DFT results

Q: What does r2SCAN give for BaSr<sub>3</sub>Nb<sub>2</sub>Mo<sub>2</sub>O<sub>12</sub> (space group P222)?
A: The crystal density is 6.12 g/cm³, the energy above the convex hull of competing phases is 9 meV atom⁻¹ and the cohesion energy is 6.19 eV per atom.

Q: What does r2SCAN give for LiZnHB<sub>2</sub>O<sub>5</sub> (space group P1)?
A: The crystal density is 2.96 g/cm³, the energy above the convex hull of competing phases is 24 meV atom⁻¹ and the cohesion energy is 5.35 eV per atom.

Q: What does r2SCAN give for NaAg<sub>2</sub>F<sub>3</sub> (space group R-3m)?
A: The crystal density is 6.04 g/cm³, the energy above the convex hull of competing phases is 1 meV atom⁻¹ and the cohesion energy is 3.33 eV per atom.

Task: estimate the r2SCAN result for AgCrS<sub>2</sub> (space group R3m).
Answer: crystal density 5.08 g/cm³, energy above the convex hull of competing phases 13 meV atom⁻¹ and cohesion energy 3.80 eV per atom

In the lab, TaBO4 (behierite, I41/amd) shows a density of 7.86 g/cm³.
Task: estimate the r2SCAN result for TaBO<sub>4</sub> (space group P4/nbm).
Answer: crystal density 8.83 g/cm³, energy above the convex hull of competing phases 299 meV atom⁻¹ and cohesion energy 6.88 eV per atom

Task: estimate the r2SCAN result for CoPd (space group P-6m2).
Answer: crystal density 10.50 g/cm³, energy above the convex hull of competing phases 124 meV atom⁻¹, cohesion energy 4.31 eV per atom and density of states at the Fermi level 0.94 per eV per atom

As measured, KMnCl3 (tetragonal perovskite) has a density of 2.67 g/cm³ (flotation in toluene).
Task: estimate the r2SCAN+U+rVV10 result for KMnCl<sub>3</sub> (space group I4/mcm).
Answer: crystal density 2.72 g/cm³ and energy above the convex hull of competing phases 12 meV atom⁻¹

Task: estimate the r2SCAN result for Mn<sub>2</sub>Ni<sub>12</sub>P<sub>7</sub> (space group P-6).
Answer: crystal density 7.06 g/cm³, energy above the convex hull of competing phases 26 meV atom⁻¹, cohesion energy 4.63 eV per atom and density of states at the Fermi level 0.47 per eV per atom

Task: estimate the r2SCAN result for UFeGa<sub>5</sub> (space group P4/mmm).
Answer: crystal density 8.65 g/cm³, energy above the convex hull of competing phases -16 meV atom⁻¹, cohesion energy 3.79 eV per atom and density of states at the Fermi level 0.46 per eV per atom

Task: estimate the r2SCAN result for NbMoB2 (space group Amm2).
Answer: crystal density 8.07 g/cm³, energy above the convex hull of competing phases -6 meV atom⁻¹, cohesion energy 6.80 eV per atom and density of states at the Fermi level 0.39 per eV per atom

Task: estimate the r2SCAN result for HfPtGa (space group F-43m).
Answer: crystal density 12.51 g/cm³, energy above the convex hull of competing phases 143 meV atom⁻¹, cohesion energy 5.86 eV per atom and density of states at the Fermi level 1.54 per eV per atom

Q: What does r2SCAN give for LiBPO<sub>4</sub>F (space group P2<sub>1</sub>)?
A: The crystal density is 2.39 g/cm³, the energy above the convex hull of competing phases is 25 meV atom⁻¹ and the cohesion energy is 5.52 eV per atom.